compound	theory	d_min(adatom–N) at the lowest-energy adsorption site [Å]	z_ad − z_top(clean) at the lowest-energy site [Å]	Bader charge in the most favourable adsorption site [e]	absolute Hirshfeld spin moment of the adatom at its most stable site [Bohr magnetons]
a single Mo adatom on monolayer h-BN under 1.5% of biaxial tension	r2SCAN+rVV10	3.01	2.98	0.07	5.69